First-principles data

Ba2Y2O5 in C2/m, on the lattice of Ba2Sc2O5 by r²SCAN → mean NN distance 2.200 angstrom, average of the 5 shortest interatomic distances from the Y site 2.153 angstrom